| Crystal | Case | Theory | Remark | Isotropic hyperfine constant a(²⁹Si) [MHz] | ²⁹Si anisotropic hyperfine parameter b (with A∥ = a + 2b) [MHz] |
|---|---|---|---|---|---|
| elemental silicon | $\mathrm{Al_{Si}}$–$\mathrm{S_{Si}}$, charge 0, spin 1/2, about Cs symmetry, nucleus: Si with 1 S at 2.30 Å and 3 Si at 2.34 to 2.38 Å, 4.16 Å from the atom with the most spin, mean of 2 alike | PBEsol on HSE06 geometries | the isotropic part lacks core polarization | -4.72 | -4.34 |